{"compound": "Mg2IrZnO6", "space_group": "R3", "system": "+1.5% shear strain between [11-20] and [0001]", "method": "PBEsol", "average DOS within approximately ±0.2 eV of the Fermi level [states/eV per atom]": 0.700, "strain energy [meV/atom]": 0.364, "τ [GPa]": 0.687}
{"compound": "AgCo2RhSc4", "space_group": "R-3m", "method": "PBEsol", "average DOS within approximately ±0.2 eV of the Fermi level [states/eV per atom]": 0.625}
{"compound": "C2GeSi7", "space_group": "Imm2", "system": "cell parameters taken from SnSi7C2", "method": "PBEsol", "average DOS within approximately ±0.2 eV of the Fermi level [states/eV per atom]": 0.236}
{"compound": "Al2LuPd5", "space_group": "I4/mmm", "method": "r2SCAN", "average DOS within approximately ±0.2 eV of the Fermi level [states/eV per atom]": 0.248}
{"compound": "Ge2Hf", "space_group": "P6/mmm", "method": "LDA", "average DOS within approximately ±0.2 eV of the Fermi level [states/eV per atom]": 0.518, "average vF [10⁵ m/s]": 6.991}
{"compound": "AgLa3Mg3Pt2", "space_group": "P-62m", "method": "r2SCAN", "average DOS within approximately ±0.2 eV of the Fermi level [states/eV per atom]": 0.718}
{"compound": "AgSi2Ti", "space_group": "P4/nmm", "system": "cell parameters taken from HfAgSi2", "method": "HSE06", "average DOS within approximately ±0.2 eV of the Fermi level [states/eV per atom]": 0.478}
{"compound": "AlTa2V3", "space_group": "P4/mmm", "system": "cell parameters taken from V3W2Al", "method": "PBEsol", "average DOS within approximately ±0.2 eV of the Fermi level [states/eV per atom]": 0.916, "Hill shear modulus [GPa]": 71.49, "VRH Young's modulus [GPa]": 193.5, "elastic stiffness coefficient c11 [GPa]": 316.1, "elastic stiffness coefficient c12 [GPa]": 199.4, "elastic stiffness coefficient c13 [GPa]": 155.8}
{"compound": "Pd2PtSn4", "space_group": "C2/m", "system": "cell parameters taken from Pd2NiSn4", "method": "r2SCAN", "average DOS within approximately ±0.2 eV of the Fermi level [states/eV per atom]": 0.338}
{"compound": "AgO2Sr", "space_group": "P4/mmm", "method": "LAK", "average DOS within approximately ±0.2 eV of the Fermi level [states/eV per atom]": 0.161, "average vF [10⁵ m/s]": 8.102}
{"compound": "Al5InRb4", "space_group": "Imm2", "system": "+1% isotropic strain within the (001) plane", "method": "PBEsol+D3", "average DOS within approximately ±0.2 eV of the Fermi level [states/eV per atom]": 0.093}
{"compound": "Ba2F2O2Pt", "space_group": "I4/mmm", "method": "optB88-vdW", "average DOS within approximately ±0.2 eV of the Fermi level [states/eV per atom]": 0.460}